First-principles data

Li8TiAl7Si8 [F-43m] by r2SCAN → mean atomic volume 17.4 A^3/atom
NiCu2GeAs3 [P-1], no spin by r2SCAN+rVV10 → mean atomic volume 16.0 A^3/atom
Ni4CaP2 [P42/mnm] by r2SCAN → ΔH_f -0.72 eV/atom
CoMgCu4CsF18 [Pmmm] by r2SCAN+U → ΔH_f -2.06 eV/atom
Ir2AuO2F8 [P-1] by r2SCAN → mean atomic volume 14.9 A^3/atom
CuAuCrO5 [R-3] by r2SCAN+U → computed E_g (direct) 1.21 eV
InAlSn [P-3m1] by r2SCAN → magnetization M 0.00 μB per atom
InMgSi [P21/c] by r2SCAN → ΔH_f -0.04 eV/atom